CaNiGeH (P4/nmm) by DFT (r2SCAN) → formation energy -0.57 eV/atom
K3Na3As2 (P21/m) by r2SCAN+rVV10 → volume 30.0 Å³/atom
Bi2O3 (P-3m1) by DFT (r2SCAN) → density 10.08 g/cm³, energy above competing phases 100 meV/atom; vs experiment: Bi2O3 (α (bismite), P21/c): density = 9.371 g/cm³ (X-ray)
K7Na3Cl10 (R-3m) by DFT (r2SCAN) → net magnetic moment 0.00 μB/atom
BiSbS2I2 (Pmn21) by r2SCAN+rVV10 → density 5.89 g/cm³, energy above competing phases -1 meV/atom, cohesive energy 2.84 eV/atom
SnSb2Te4 (R-3m) by optB86b-vdW → formation energy -0.17 eV/atom; vs experiment: formation enthalpy = -143.6 kJ/mol (298 K, EMF measurements)
Nb2GeB2 (P63/mmc) by DFT (r2SCAN) → volume 12.4 Å³/atom
KInTe2 (I4/mcm) by hybrid DFT (HSE06) → theoretical least direct gap 1.99 eV